Calculated properties

## CH₃C(O)CHCCH₂ adsorbed on the Mo(321) surface
detailed balance with unit sticking on optB88-vdW//rev-vdW-DF2 results
remark: the same calculation in rev-vdW-DF2 missed its lab check on binding energies
log₁₀ of the desorption rate coefficient in s⁻¹ at 200 °C: -27.5
log₁₀ of the desorption rate coefficient in s⁻¹ at 300 °C: -19.2
log₁₀ of the desorption rate coefficient in s⁻¹ at 400 °C: -13.4